DFT results

We ran GGA-PBEsol on BaAuNiSn2 intermetallic (P4/nmm, No. 129) and found that its lowest optical phonon at the zone centre (negative if imaginary) is 26.66 cm⁻¹.

When Ra2PdO3 (Immm) is calculated with PET-MAD-S 1.6 (machine-learned potential), the lowest optical phonon at the zone centre (negative if imaginary) is 69.17 cm⁻¹.